Relaxed structures from a DFT study of N on O's site next to Sc on Hf's site in HfZrO4 (Pc)

They can include metastable forms and reference structures, such as a clean host or a free molecule. Learned potentials proposed many of the starting structures, and made any amorphous part.

A periodic cell (Hf23NO95ScZr24), relaxed in DD-r2SCAN (20.5% exact exchange):
144
Lattice="-5.2573 -10.0683 5.0593 -5.2122 5.0342 -10.1186 5.2723 -5.0342 -10.1186" pbc="T T T"
Zr -0.085 -1.215 -17.7
O -1.347 0.055 -16.471
O -1.356 -4.84 -16.426
O -0.668 -2.221 -15.873
Hf -2.401 -6.194 -15.168
Hf 0.226 -3.883 -15.172
Hf -2.408 -1.173 -15.161
O -3.773 -5.193 -13.93
O -1.153 -4.854 -13.903
O -3.813 -0.195 -13.914
O -1.186 0.186 -13.915
O -4.497 -7.882 -13.403
O -1.891 -7.193 -13.363
O -4.513 -2.877 -13.359
O 0.725 -2.889 -13.359
O -1.895 -2.172 -13.364
Zr -2.757 -8.88 -12.649
Zr -5.429 -6.217 -12.641
Zr -0.122 -6.214 -12.633
Zr -2.741 -3.871 -12.634
Zr 2.505 -3.851 -12.646
Zr -0.122 -1.195 -12.637
Zr -2.73 1.21 -12.642
O -3.978 -10.273 -11.377
O -1.383 -9.869 -11.372
O -4 -5.25 -11.368
O 1.248 -5.219 -11.368
O 3.875 -4.854 -11.384
O -1.371 -4.845 -11.353
O -3.986 -0.177 -11.375
O -1.363 0.186 -11.373
N -6.271 -7.419 -10.937
O -3.422 -7.842 -10.842
O -0.727 -7.231 -10.837
O -3.303 -2.851 -10.832
O 1.934 -2.854 -10.842
O -0.674 -2.183 -10.814
O -5.907 -2.145 -10.785
O -3.313 2.184 -10.821
Hf -2.418 -11.25 -10.125
Hf -5.051 -8.957 -10.115
Hf 0.186 -8.894 -10.115
Hf -2.428 -6.202 -10.106
Hf 2.833 -6.218 -10.135
Hf -5.032 -3.861 -10.117
Hf 0.219 -3.862 -10.092
Hf -2.412 -1.169 -10.111
Hf -5.04 1.162 -10.115
O -3.811 -10.286 -8.853
O -1.195 -9.874 -8.867
O -3.797 -5.213 -8.854
O 1.461 -5.248 -8.856
O 4.089 -4.866 -8.876
O -3.792 -0.197 -8.858
O -6.42 0.193 -8.852
O -1.176 0.189 -8.856
O -6.397 -4.782 -8.817
O -1.162 -4.848 -8.833
O -1.909 -12.229 -8.318
O -4.534 -7.91 -8.326
O 0.705 -7.888 -8.311
O -1.898 -7.188 -8.296
O 3.353 -7.212 -8.338
O -4.507 -2.857 -8.292
O 0.785 -2.87 -8.278
O -1.876 -2.171 -8.302
O -7.154 -2.134 -8.287
O -4.521 2.133 -8.303
O -7.158 -7.14 -8.171
Zr 2.605 -3.88 -7.666
Zr -0.132 -11.229 -7.598
Zr -2.768 -8.887 -7.604
Zr 2.489 -8.882 -7.59
Zr -5.395 -6.218 -7.574
Zr -0.115 -6.195 -7.556
Zr -2.758 -3.853 -7.58
Zr -7.995 -3.829 -7.561
Zr -5.374 -1.176 -7.584
Zr -0.098 -1.177 -7.593
Zr -2.744 1.164 -7.582
O -4.005 -10.251 -6.329
O 1.243 -10.236 -6.318
O -1.374 -9.847 -6.329
O -9.248 -5.209 -6.295
O -4.012 -5.218 -6.306
O 1.241 -5.017 -6.301
O -1.415 -4.862 -6.288
O -6.625 -4.832 -6.293
O -3.992 -0.199 -6.314
O -1.374 0.159 -6.314
O 2.741 -2.727 -5.889
O -0.698 -12.244 -5.828
O -3.318 -7.897 -5.782
O 1.886 -7.826 -5.815
O -3.284 -2.859 -5.753
O -8.562 -2.836 -5.766
O -5.93 -2.174 -5.761
O -0.569 -2.202 -5.767
O -3.316 2.166 -5.767
O -5.922 -7.2 -5.721
O -0.682 -7.178 -5.738
Hf 0.193 -13.905 -5.063
Hf -2.43 -11.224 -5.102
Hf -5.057 -8.901 -5.053
Hf 0.187 -8.895 -5.055
Hf -7.674 -6.201 -5.055
Hf -5.057 -3.863 -5.054
Hf -2.412 -1.174 -5.052
Hf -2.467 -6.231 -5.046
Hf 0.071 -3.935 -4.972
O -3.809 -10.259 -3.811
O -1.201 -9.888 -3.814
O -9.054 -5.218 -3.791
O -3.822 -5.218 -3.789
O -1.223 -4.872 -3.769
O -6.439 -4.838 -3.79
O -3.793 -0.207 -3.797
O -1.193 0.185 -3.798
O -1.88 -12.254 -3.395
O -4.539 -7.901 -3.252
O 0.751 -2.84 -3.333
O -1.878 -2.196 -3.276
O -7.174 -7.194 -3.236
O -1.924 -7.204 -3.232
O -4.54 -2.866 -3.244
Zr -2.772 -8.903 -2.512
Zr -5.401 -6.214 -2.528
Zr -0.146 -6.243 -2.489
Zr -2.792 -3.853 -2.511
Zr -0.127 -1.16 -2.534
O -4.022 -10.228 -1.261
O -1.341 -9.799 -1.267
O -4.033 -5.216 -1.251
O -1.409 -4.843 -1.25
O -3.327 -7.879 -0.7
O -5.96 -7.215 -0.718
O -3.358 -2.841 -0.725
O -0.711 -2.196 -0.738
Hf -5.062 -8.893 0.006
Hf -2.453 -6.197 0.014
Sc -2.429 -11.02 0.113
O -3.865 -10.185 1.311
O -3.831 -5.191 1.256
O -4.549 -7.859 1.797

A periodic cell (Hf23NO95ScZr24, charge +2), relaxed in r2SCAN:
144
Lattice="-5.2808 -10.1022 5.078 -5.2348 5.0511 -10.1561 5.2962 -5.0511 -10.1561" pbc="T T T"
Zr -0.085 -1.157 -17.751
O -1.37 -4.841 -16.506
O -1.369 0.195 -16.471
O -0.669 -2.153 -15.938
Hf 0.229 -3.834 -15.276
Hf -2.421 -6.213 -15.239
Hf -2.429 -1.172 -15.23
O -3.797 -5.235 -13.969
O -1.178 -4.815 -14.031
O -3.797 -0.175 -13.972
O -1.162 0.177 -13.955
O -4.528 -2.854 -13.455
O -4.466 -7.934 -13.351
O -1.853 -7.179 -13.353
O 0.719 -2.916 -13.41
O -1.913 -2.156 -13.411
Zr -0.065 -6.107 -12.843
Zr -2.673 -8.94 -12.747
Zr -5.368 -6.222 -12.695
Zr -2.765 -3.853 -12.704
Zr 2.531 -3.877 -12.682
Zr -0.131 -1.231 -12.668
Zr -2.761 1.185 -12.677
O -1.287 -4.894 -11.484
O -3.977 -10.148 -11.394
O -1.305 -9.908 -11.42
O 1.251 -5.28 -11.424
O -4.057 -5.163 -11.441
O 3.89 -4.869 -11.396
O -4.016 -0.198 -11.413
O -1.382 0.181 -11.411
O 1.947 -2.879 -10.864
O -5.957 -2.186 -10.891
O -0.691 -2.2 -10.852
O -3.345 2.198 -10.873
O -5.812 -7.244 -10.831
O -3.296 -2.889 -10.838
O -2.784 -7.888 -10.689
Hf -2.397 -11.278 -10.151
Hf 2.832 -6.239 -10.152
Sc -2.541 -5.852 -10.162
Hf 0.211 -3.885 -10.16
Hf -5.072 1.169 -10.154
Hf 0.253 -9.089 -10.077
Hf -5.107 -8.965 -10.065
Hf -5.099 -3.852 -10.132
Hf -2.439 -1.172 -10.146
N -1.495 -7.643 -10.04
O -3.819 -10.335 -8.868
O 1.451 -5.238 -8.894
O -6.464 -4.86 -8.877
O 4.092 -4.861 -8.873
O -1.188 -4.831 -8.875
O -3.819 -0.168 -8.896
O -6.462 0.194 -8.897
O -1.181 0.2 -8.893
O -1.181 -10.001 -8.825
O -3.876 -5.172 -8.822
O -1.857 -7.37 -8.653
O 0.705 -7.92 -8.359
O -1.924 -12.309 -8.34
O -4.507 -7.943 -8.326
O -7.155 -7.242 -8.345
O 3.349 -7.208 -8.333
O 0.73 -2.876 -8.341
O -4.56 -2.833 -8.334
O -7.187 -2.17 -8.331
O -1.926 -2.14 -8.318
O -4.561 2.185 -8.338
Zr -0.133 -11.348 -7.556
Zr -2.797 -9.024 -7.567
Zr 2.498 -8.9 -7.606
Zr -5.392 -6.229 -7.605
Zr -0.096 -6.191 -7.617
Zr -8.03 -3.877 -7.613
Zr 2.506 -3.865 -7.608
Zr -2.781 -3.825 -7.582
Zr -5.406 -1.155 -7.608
Zr -0.126 -1.175 -7.624
Zr -2.763 1.191 -7.63
O -4.03 -10.311 -6.323
O 1.233 -10.282 -6.327
O -1.412 -9.96 -6.299
O -9.295 -5.244 -6.325
O -4.028 -5.235 -6.304
O 1.232 -5.235 -6.34
O -6.652 -4.86 -6.33
O -1.399 -4.884 -6.345
O -4.013 -0.161 -6.346
O -1.382 0.207 -6.338
O -0.764 -7.287 -5.915
O -3.346 -7.904 -5.839
O 1.912 -7.893 -5.801
O -5.977 -7.247 -5.785
O -8.595 -2.862 -5.763
O 1.962 -2.87 -5.776
O -3.344 -2.848 -5.77
O -5.964 -2.156 -5.756
O -0.703 -2.193 -5.796
O -3.349 2.247 -5.819
O -0.7 -12.317 -5.744
Hf -5.084 -8.929 -5.077
Hf 0.169 -8.921 -5.085
Hf -7.708 -6.237 -5.087
Hf -2.459 -6.22 -5.076
Hf -5.081 -3.859 -5.071
Hf 0.189 -3.862 -5.069
Hf -2.418 -1.166 -5.097
Hf 0.208 -13.997 -5.048
Hf -2.45 -11.304 -5.035
O -3.825 -10.289 -3.808
O -1.192 -9.908 -3.8
O -9.083 -5.254 -3.803
O -3.834 -5.215 -3.798
O -6.468 -4.85 -3.813
O -1.202 -4.86 -3.826
O -3.831 -0.176 -3.848
O -1.195 0.176 -3.81
O -4.548 -7.934 -3.276
O -7.187 -7.206 -3.262
O -1.924 -7.229 -3.292
O 0.692 -2.882 -3.259
O -1.951 -2.163 -3.265
O -1.911 -12.272 -3.227
O -4.596 -2.864 -3.23
Zr -0.156 -6.214 -2.552
Zr -2.771 -8.928 -2.529
Zr -5.395 -6.249 -2.544
Zr -2.802 -3.852 -2.528
Zr -0.156 -1.185 -2.531
O -4.038 -10.304 -1.257
O -3.991 -5.299 -1.25
O -1.415 -4.848 -1.262
O -1.415 -9.94 -1.246
O -3.34 -7.936 -0.698
O -5.971 -7.24 -0.702
O -3.533 -2.817 -0.716
O -0.783 -2.223 -0.726
Hf -2.447 -11.282 0.014
Hf -5.082 -8.942 -0.001
Hf -2.439 -6.246 -0.005
O -3.837 -10.313 1.266
O -3.854 -5.265 1.283
O -4.585 -7.963 1.834

A periodic cell (Hf23NO95ScZr24, charge +1, net moment 1 μB), relaxed in r2SCAN:
144
Lattice="-5.2808 -10.1022 5.078 -5.2348 5.0511 -10.1561 5.2962 -5.0511 -10.1561" pbc="T T T"
Zr -0.094 -1.173 -17.739
O -1.351 -4.856 -16.495
O -1.369 0.164 -16.472
O -0.653 -2.182 -15.913
Hf -2.395 -6.233 -15.252
Hf 0.225 -3.883 -15.221
Hf -2.416 -1.182 -15.222
O -3.782 -5.216 -14.012
O -1.161 -4.889 -13.969
O -3.805 -0.191 -13.962
O -1.214 0.103 -13.881
O -4.477 -7.93 -13.497
O -1.91 -7.229 -13.42
O -4.527 -2.877 -13.44
O 0.718 -2.924 -13.376
O -1.892 -2.195 -13.407
Zr -2.747 -8.979 -12.773
Zr -5.285 -6.174 -12.836
Zr -0.122 -6.244 -12.695
Zr -2.737 -3.853 -12.696
Zr 2.517 -3.879 -12.693
Zr -2.742 1.156 -12.687
Zr -0.111 -1.224 -12.625
O -3.968 -5.17 -11.451
O -3.939 -10.294 -11.421
O -1.386 -9.876 -11.419
O 1.257 -5.259 -11.4
O 3.883 -4.871 -11.401
O -1.331 -4.821 -11.411
O -4.017 -0.193 -11.407
O -1.377 0.188 -11.372
N -5.032 -7.408 -11.017
O -3.674 -7.707 -10.892
O -0.821 -7.281 -10.883
O 1.961 -2.856 -10.855
O -5.984 -2.255 -10.906
O -3.327 2.19 -10.884
O -3.315 -2.845 -10.85
O -0.68 -2.184 -10.812
Hf -2.427 -11.272 -10.159
Hf 0.19 -8.934 -10.158
Hf -5.056 -3.885 -10.154
Hf 2.834 -6.234 -10.142
Hf -2.371 -6.103 -10.128
Hf 0.25 -3.864 -10.145
Hf -2.43 -1.169 -10.127
Hf -5.06 1.172 -10.147
Sc -5.086 -9.209 -9.97
O -1.192 -9.913 -8.894
O -3.829 -5.249 -8.89
O 1.455 -5.243 -8.88
O -6.463 -4.864 -8.896
O 4.099 -4.865 -8.88
O -1.185 -4.84 -8.893
O -3.812 -0.182 -8.879
O -6.445 0.182 -8.897
O -1.171 0.196 -8.862
O -3.792 -10.376 -8.823
O -7.133 -7.26 -8.419
O -1.923 -7.209 -8.368
O -1.9 -12.3 -8.348
O 0.705 -7.929 -8.348
O 3.355 -7.223 -8.335
O -4.555 -2.884 -8.348
O 0.744 -2.879 -8.319
O -7.18 -2.154 -8.337
O -1.92 -2.157 -8.3
O -4.55 2.172 -8.331
O -4.548 -7.991 -8.233
Zr -0.142 -11.28 -7.616
Zr -2.777 -8.907 -7.593
Zr 2.501 -8.924 -7.627
Zr -5.388 -6.268 -7.614
Zr -0.126 -6.229 -7.605
Zr -2.776 -3.855 -7.593
Zr 2.536 -3.871 -7.612
Zr -8.02 -3.84 -7.595
Zr -5.39 -1.174 -7.615
Zr -0.128 -1.18 -7.603
Zr -2.766 1.189 -7.6
O 1.251 -10.29 -6.353
O -4.014 -10.297 -6.287
O -1.384 -9.917 -6.335
O -9.291 -5.248 -6.341
O -4.02 -5.245 -6.335
O 1.243 -5.215 -6.33
O -6.654 -4.881 -6.342
O -1.388 -4.854 -6.339
O -4.022 -0.195 -6.328
O -1.397 0.194 -6.316
O -0.694 -12.28 -5.776
O 1.93 -7.901 -5.813
O -5.968 -7.249 -5.778
O -0.704 -7.228 -5.803
O -8.591 -2.867 -5.802
O -3.334 -2.864 -5.782
O 2.057 -2.84 -5.784
O -5.968 -2.202 -5.802
O -0.67 -2.186 -5.77
O -3.329 2.178 -5.765
O -3.319 -7.916 -5.747
Hf 0.183 -13.986 -5.098
Hf -2.433 -11.265 -5.058
Hf -5.067 -8.93 -5.055
Hf 0.195 -8.905 -5.114
Hf -7.71 -6.244 -5.096
Hf -2.443 -6.218 -5.072
Hf -5.075 -3.883 -5.085
Hf 0.205 -3.876 -5.072
Hf -2.438 -1.174 -5.072
O -3.811 -10.298 -3.768
O -1.209 -9.847 -3.828
O -9.097 -5.258 -3.833
O -3.837 -5.241 -3.813
O -6.479 -4.857 -3.823
O -1.185 -4.852 -3.818
O -3.825 -0.208 -3.807
O -1.197 0.175 -3.798
O -7.197 -7.214 -3.259
O -4.577 -2.894 -3.261
O 0.739 -2.857 -3.287
O -1.935 -2.183 -3.258
O -1.857 -12.272 -3.235
O -4.55 -7.943 -3.229
O -1.944 -7.205 -3.247
Zr -2.763 -8.925 -2.507
Zr -5.412 -6.237 -2.546
Zr -0.152 -6.242 -2.542
Zr -2.789 -3.875 -2.531
Zr -0.168 -1.2 -2.518
O -4.046 -5.25 -1.258
O -1.412 -4.878 -1.255
O -4.067 -10.27 -1.225
O -1.382 -10.135 -1.249
O -3.335 -7.943 -0.678
O -5.979 -7.22 -0.719
O -3.394 -2.848 -0.718
O -0.738 -2.212 -0.718
Hf -5.125 -8.899 0.015
Hf -2.465 -6.229 0
Hf -2.579 -11.208 0.086
O -3.872 -10.268 1.293
O -3.852 -5.235 1.251
O -4.58 -7.927 1.826

A periodic cell (Hf23NO95ScZr24), relaxed in r2SCAN:
144
Lattice="-5.2808 -10.1022 5.078 -5.2348 5.0511 -10.1561 5.2962 -5.0511 -10.1561" pbc="T T T"
Zr -0.083 -1.219 -17.769
O -1.364 -4.855 -16.483
O -1.354 0.055 -16.529
O -0.67 -2.231 -15.929
Hf -2.409 -6.214 -15.226
Hf 0.229 -3.896 -15.231
Hf -2.417 -1.177 -15.22
O -3.783 -5.212 -13.982
O -1.151 -4.868 -13.954
O -3.825 -0.199 -13.966
O -1.187 0.189 -13.966
O -4.519 -7.91 -13.454
O -1.903 -7.214 -13.413
O -4.537 -2.89 -13.409
O 0.725 -2.901 -13.41
O -1.907 -2.178 -13.415
Zr -2.767 -8.911 -12.7
Zr -5.451 -6.238 -12.691
Zr -0.12 -6.236 -12.682
Zr -2.751 -3.884 -12.683
Zr 2.518 -3.864 -12.695
Zr -0.121 -1.199 -12.687
Zr -2.742 1.214 -12.691
O -3.997 -10.31 -11.417
O -1.393 -9.902 -11.411
O -4.02 -5.268 -11.407
O 1.25 -5.237 -11.406
O -1.38 -4.861 -11.391
O 3.889 -4.87 -11.423
O -4.007 -0.177 -11.414
O -1.372 0.188 -11.411
N -6.291 -7.443 -10.975
O -3.439 -7.866 -10.88
O -0.731 -7.258 -10.875
O -3.318 -2.857 -10.871
O 1.943 -2.861 -10.881
O -0.676 -2.193 -10.853
O -3.327 2.194 -10.858
O -5.932 -2.154 -10.822
Hf -2.426 -11.289 -10.165
Hf -5.07 -8.989 -10.154
Hf 0.188 -8.925 -10.155
Hf 2.847 -6.239 -10.174
Hf -5.051 -3.875 -10.158
Hf -2.42 -1.173 -10.151
Hf -5.061 1.166 -10.155
Hf -2.437 -6.223 -10.146
Hf 0.222 -3.874 -10.131
O -3.823 -10.325 -8.886
O -1.196 -9.905 -8.9
O 1.472 -5.269 -8.888
O -3.809 -5.233 -8.887
O -1.161 -4.862 -8.865
O 4.113 -4.879 -8.909
O -3.803 -0.201 -8.89
O -6.443 0.196 -8.884
O -1.176 0.192 -8.888
O -6.42 -4.795 -8.85
O -4.557 -7.94 -8.357
O 3.365 -7.234 -8.37
O -1.92 -12.268 -8.349
O 0.705 -7.917 -8.343
O -1.91 -7.21 -8.328
O -4.53 -2.869 -8.323
O 0.786 -2.882 -8.312
O -1.887 -2.176 -8.333
O -7.19 -2.139 -8.318
O -4.544 2.137 -8.334
O -7.192 -7.161 -8.2
Zr 2.618 -3.894 -7.696
Zr -0.131 -11.266 -7.629
Zr -2.779 -8.917 -7.635
Zr 2.502 -8.912 -7.621
Zr -5.417 -6.24 -7.606
Zr -0.113 -6.216 -7.585
Zr -2.769 -3.866 -7.611
Zr -8.029 -3.841 -7.591
Zr -5.396 -1.18 -7.615
Zr -0.096 -1.182 -7.624
Zr -2.754 1.167 -7.612
O -4.026 -10.287 -6.349
O 1.246 -10.271 -6.339
O -1.382 -9.879 -6.349
O -9.292 -5.227 -6.315
O -4.033 -5.236 -6.326
O 1.244 -5.032 -6.322
O -1.425 -4.878 -6.308
O -6.658 -4.848 -6.313
O -4.013 -0.201 -6.334
O -1.383 0.16 -6.334
O 2.749 -2.736 -5.907
O -0.701 -12.287 -5.847
O -3.333 -7.921 -5.801
O 1.894 -7.849 -5.835
O -0.685 -7.205 -5.757
O -3.299 -2.866 -5.773
O -8.599 -2.842 -5.786
O -5.956 -2.184 -5.781
O -0.57 -2.213 -5.787
O -3.33 2.175 -5.786
O -5.949 -7.227 -5.739
Hf 0.195 -13.951 -5.085
Hf -2.44 -11.262 -5.124
Hf -5.079 -8.931 -5.074
Hf 0.189 -8.925 -5.077
Hf -2.477 -6.253 -5.067
Hf -7.707 -6.223 -5.077
Hf -5.079 -3.876 -5.076
Hf -2.421 -1.178 -5.073
Hf 0.072 -3.95 -4.991
O -3.821 -10.296 -3.825
O -1.201 -9.919 -3.829
O -9.089 -5.239 -3.805
O -3.834 -5.239 -3.803
O -6.463 -4.852 -3.804
O -1.225 -4.887 -3.781
O -3.804 -0.211 -3.81
O -1.193 0.189 -3.812
O -1.894 -12.29 -3.405
O -4.563 -7.93 -3.265
O -4.565 -2.878 -3.257
O 0.75 -2.852 -3.345
O -1.891 -2.201 -3.287
O -7.21 -7.216 -3.248
O -1.937 -7.226 -3.244
Zr -2.783 -8.933 -2.525
Zr -0.145 -6.265 -2.5
Zr -5.424 -6.235 -2.541
Zr -2.804 -3.865 -2.523
Zr -0.126 -1.163 -2.545
O -4.042 -10.263 -1.263
O -1.348 -9.827 -1.27
O -4.055 -5.234 -1.253
O -1.42 -4.857 -1.251
O -3.342 -7.903 -0.7
O -5.987 -7.242 -0.719
O -3.374 -2.847 -0.726
O -0.714 -2.205 -0.737
Hf -5.084 -8.923 0.004
Hf -2.463 -6.218 0.011
Sc -2.438 -11.051 0.109
O -3.879 -10.221 1.317
O -3.843 -5.211 1.261
O -4.573 -7.887 1.803
